DFT results

1. c-In2O3, Au_In center, 6-fold O-coordinated In site, mean distance 2.18 Å, total magnetic moment 0 μB for q = +2 and 1 μB for q = +1: HSE06 (remark: one charge is never the lowest (negative U); the carrier changes its orbital on the way; the host also self-traps holes; such barriers missed their lab check, and real ones can be far lower) classical hole-capture energy barrier from the crossing of the configuration-coordinate curves, initial charge +1 0.00 eV, hole capture barrier from Marcus theory (initial charge state +1) 0.00 eV
2. InGaZnO4 [P2/m], Mg on Zn's site next to N on O's site, with its cations ordered, on the O site with 2 Ga + 2 Zn neighbours at a mean 2.03 Å, net spin 1 μB at charge +2 and 0 μB at charge +1, in a metastable form at charge +2: DD-r2SCAN (remark: one charge is never the lowest (negative U); the pair isn't bound at some charges; from an extrapolated curve; such barriers missed their lab check, and real ones can be far lower) classical hole-capture energy barrier from the crossing of the configuration-coordinate curves, initial charge +1 0.00 eV
3. wurtzite GaN [P63mc], F on N's site next to Mn on Ga's site, net spin 4 μB at charge 0 and 5 μB at charge -1: HSE06 (remark: one charge is never the lowest (negative U); may be a broken-symmetry spin state; it has rearranged away from the named sites; such barriers missed their lab check, and real ones can be far lower) classical thermal barrier for electron capture from the 1D configuration-coordinate model, starting charge state 0 0.17 eV
4. β-Si3N4, nearest-neighbor Ti_Si–Mg_Si pair, overall spin moment 0 μB when the defect charge is -2, 1 μB when it is -3: HISS (remark: the pair isn't bound at some charges; such barriers missed their lab check, and real ones can be far lower) classical thermal barrier for electron capture from the 1D configuration-coordinate model, starting charge state -2 0.11 eV, nonradiative electron capture barrier in the Marcus approximation, charge state -2 before capture 0.10 eV
5. α-Al2O3 [R-3c], Mg on Al's site, net spin 2 μB at charge +1 and 1 μB at charge 0: HSE06 (remark: the carrier changes its orbital on the way; from an extrapolated curve; such barriers missed their lab check, and real ones can be far lower) classical hole-capture energy barrier from the crossing of the configuration-coordinate curves, initial charge 0 0.20 eV, hole capture barrier from Marcus theory (initial charge state 0) 0.21 eV
6. Si2N2O [Cmc21], Fe on Si's site, net spin 5 μB at charge -1 and 4 μB at charge -2: DD-r2SCAN (remark: such barriers missed their lab check, and real ones can be far lower) classical thermal barrier for electron capture from the 1D configuration-coordinate model, starting charge state -1 0.89 eV, nonradiative electron capture barrier in the Marcus approximation, charge state -1 before capture 0.75 eV
7. zinc-blende GaAs [F-43m], F on As's site, net spin 1 μB at charge +1 and 0 μB at charge 0: r²SCAN (remark: one charge is never the lowest (negative U); it has rearranged away from the named sites; one vibration describes it poorly; such barriers missed their lab check, and real ones can be far lower) classical thermal barrier for electron capture from the 1D configuration-coordinate model, starting charge state +1 0.01 eV, classical hole-capture energy barrier from the crossing of the configuration-coordinate curves, initial charge 0 0.19 eV
8. monoclinic HfO2, nearest-neighbor V_O–Sr_Hf pair, 3-fold Hf-coordinated O site, mean distance 2.08 Å, total magnetic moment 0 μB for q = 0 and 1 μB for q = -1: r²SCAN (remark: such barriers missed their lab check, and real ones can be far lower) classical thermal barrier for electron capture from the 1D configuration-coordinate model, starting charge state 0 0.01 eV, nonradiative electron capture barrier in the Marcus approximation, charge state 0 before capture 0.01 eV
9. fluorite CaF2, V_Ca center, overall spin moment 1 μB when the defect charge is -1, 0 μB when it is -2: HISS (remark: one vibration describes it poorly; from an extrapolated curve; such barriers missed their lab check, and real ones can be far lower) classical hole-capture energy barrier from the crossing of the configuration-coordinate curves, initial charge -2 0.09 eV
10. 4H-SiC [#186], nearest-neighbor V_Si–Mg_Si pair, both on k sites of Si, spin moment 1 μB in charge state +1 and 0 μB in charge state 0: r²SCAN (remark: the spin is unsure; may be a broken-symmetry spin state; the same atoms are lower as another defect; such barriers missed their lab check, and real ones can be far lower) classical hole-capture energy barrier from the crossing of the configuration-coordinate curves, initial charge 0 0.03 eV, hole capture barrier from Marcus theory (initial charge state 0) 0.03 eV
11. HfZrO4 (hafnium zirconium oxide) [#7], S_O center, O position, neighbour shell 2 Hf + 2 Zr averaging 2.19 Å, spin moment 0 μB at q = +4, 1 μB at q = +3, metastable at q = +3: r²SCAN (remark: it has rearranged away from the named sites; one charge is never the lowest (negative U); the carrier changes its orbital on the way; one vibration describes it poorly; from an extrapolated curve; such barriers missed their lab check, and real ones can be far lower) classical thermal barrier for electron capture from the 1D configuration-coordinate model, starting charge state +4 0.00 eV
12. monoclinic ZrO2 [#14], Ag_Zr center, overall spin moment 0 μB when the defect charge is +1, 1 μB when it is 0: DD-r2SCAN (remark: the same atoms are lower as another defect; the spin is unsure; one charge is never the lowest (negative U); the carrier changes its orbital on the way; one vibration describes it poorly; the host also self-traps holes; from an extrapolated curve; such barriers missed their lab check, and real ones can be far lower) classical hole-capture energy barrier from the crossing of the configuration-coordinate curves, initial charge 0 0.33 eV
13. rhombohedral LaAlO3, V_Al center, overall spin moment 1 μB when the defect charge is -2, 0 μB when it is -3: DD-r2SCAN (remark: one charge is never the lowest (negative U); the carrier changes its orbital on the way; from an extrapolated curve; such barriers missed their lab check, and real ones can be far lower) classical hole-capture energy barrier from the crossing of the configuration-coordinate curves, initial charge -3 0.01 eV
14. alpha-quartz SiO2 [#154], nearest-neighbor V_Si–Zr_Si pair, overall spin moment 1 μB when the defect charge is -1, 0 μB when it is -2: HSE06 (remark: the same atoms are lower as another defect; it has rearranged away from the named sites; such barriers missed their lab check, and real ones can be far lower) classical thermal barrier for electron capture from the 1D configuration-coordinate model, starting charge state -1 0.42 eV, nonradiative electron capture barrier in the Marcus approximation, charge state -1 before capture 0.46 eV, hole capture barrier from Marcus theory (initial charge state -2) 1.04 eV
15. wurtzite AlN [P63mc], vanadium (V, which isn't a vacancy) on Al's site, net spin 2 μB at charge 0 and 3 μB at charge -1: DD-r2SCAN (remark: such barriers missed their lab check, and real ones can be far lower) classical thermal barrier for electron capture from the 1D configuration-coordinate model, starting charge state 0 0.18 eV, nonradiative electron capture barrier in the Marcus approximation, charge state 0 before capture 0.15 eV
16. rutile GeO2 [P42/mnm], Cd on Ge's site, net spin 1 μB at charge -1 and 0 μB at charge -2: r²SCAN (remark: from an extrapolated curve; such barriers missed their lab check, and real ones can be far lower) classical hole-capture energy barrier from the crossing of the configuration-coordinate curves, initial charge -2 0.03 eV